- tetragonal LaPt3P (P4/nmm): r²SCAN shear modulus 66 GPa, E 175 GPa
- orthorhombic silver bismuth sulphide (AgBiS2) (Pnma): r²SCAN shear modulus 11 GPa, E 31 GPa